Formula  Case  Theory  Remark  Result
Si/Ti-terminated Ti5Si3(0001) with one Ti atom 1.1 Å below the surface replaced by Sb  off-site relaxation of Sb  r2SCAN+rVV10 on rescaled rev-vdW-DF2 geometries  the same calculation in rev-vdW-DF2 missed its lab check on pure metals; the slab may have a lower magnetic state; not fully relaxed; metastable, as a structure with a displaced host atom lies over 1 eV lower  reaction energy of Sb-for-Ti substitution by SbH3 gas, with 3/2 H2(g) and solid Ti as by-products 0.35 eV; segregation energy relative to the equivalent site 3.8 Å below the surface (negative if this site is favored) -1.67 eV
amorphous SiO2 surface with 4.1 OH groups per nm²  band of the bend of OH bonded to Si (mixed with the Si-O stretch of OH bonded to Si; the 2nd highest in wavenumber of 3 such; one mode per cell) at the reacting site after the step O-H* + SiMe2(NMe2)2 → O-SiMe(NMe2)2* + CH4, cell area 1.5 nm²  r2SCAN+rVV10  such values missed their lab check in r2SCAN+rVV10; one small patch, and a learned potential made the glass; the product may have lower forms  harm. freq. 1071 1/cm; ω_harm (D in place of H) 797 1/cm